First-principles data

Pt10GaPb in Pmmm was studied in hybrid DFT (HSE06), where its calculated energy band gap equals 0.0 eV.
Within DFT (PBEsol), Zn2Fe3Ge in R-3m is found to have a calculated energy band gap of 0.0 eV.
Within PBEsol+DMFT, MnCd2 in P4/mmm (remark: not the ground state) is found to have a calculated energy band gap of 0.0 eV.
HfVZr3S10 in P3m1 was studied in rev-vdW-DF2, where its calculated energy band gap equals 0.0 eV.
Within SCAN, MgAg2SnSe4 in I-42m is found to have a calculated energy band gap of 0.3 eV.
Within rev-vdW-DF2, 2H-tungsten ditelluride in P63/mmc (+0.75% [11-20] uniaxial strain) is found to have a calculated energy band gap of 0.8 eV. When WTe2 (1T') is measured, the band gap is 0.06 eV (monolayer, film, epitaxial, approximate, spin-orbit gap, STS and ARPES).
BaPb4S5 in Immm was studied in sX-LDA, where its calculated energy band gap equals 1.3 eV.
Within hybrid DFT (HSE06), Ni3Ti-type TiPt3 (sheared by +3.38% between the [0001] and [11-20] axes) is found to have a calculated energy band gap of 0.0 eV.
Within hybrid DFT (HSE06), BeSe in P-3m1 is found to have a calculated energy band gap of 3.8 eV. In experiments on BeSe (F-43m), the band gap is 4.2 eV.
Within hybrid DFT (HSE06), ordered Hg0.5Mg0.5Se0.5Te0.5 in Pmn21 is found to have a calculated energy band gap of 1.1 eV.
HfMo2S8 in P-3m1 was studied in SCAN, where its calculated energy band gap equals 0.8 eV.
cubic strontium hafnate (relaxed from Pm-3m) was studied in GW (G0W0 from PBE), where its calculated energy band gap equals 5.6 eV. As measured, it has a band gap of 6.1 eV (cubic perovskite).
ordered Mo0.5W0.5O3 in P4mm (-2% (001) biaxial strain) was studied in DFT (r2SCAN), where its calculated energy band gap equals 0.4 eV.
Within B3PW91, CuHg2AlSe4 in I-42m is found to have a calculated energy band gap of 1.1 eV.
Within DFT (r2SCAN), In5N4P in R3m (-1% [11-20] uniaxial strain) is found to have a calculated energy band gap of 0.0 eV.
PbCdS2 in I-42d was studied in r2SCANh, where its calculated energy band gap equals 2.3 eV.